formula & space group & case & theory & remark & result \\
\hline
C15 ScNi2 & - & under an applied pressure of 2.5 GPa & PBEsol & without LO-TO splitting & ω_max(Γ) 351 cm-1 \\
C6H10F6N2Si & P2/c & at 4 GPa & r2SCAN+D3(BJ) & - & theoretical lowest direct band-gap energy E_dir 4.385 eV \\
Ni5Cu4Sn2Sb & P3m1 & - & vdW-DF & doubtful: it includes the strain energy of another functional's geometry & E_f 0.19 eV atom⁻¹ \\
cubic CoIn4 & Im-3m & - & PBEsol & - & theoretical energy gap 0.00 eV \\